Calculations on (CH3)3CNH2 adsorbed on Rh(111) with a precoverage of 3.0 CH2CHCH2 nm⁻² (1.01 nm² of surface per periodic cell) with rev-vdW-DF2 (remark: the layer rearranges into a higher form than its reference, and a lower one may exist) yield a shortest interfacial N–Rh bond, adsorbate N to surface Rh of 2.19 Å, a longest intra-adsorbate C-C bond length of 1.53 Å and a C–N bond length in the adsorbate of 1.51 Å.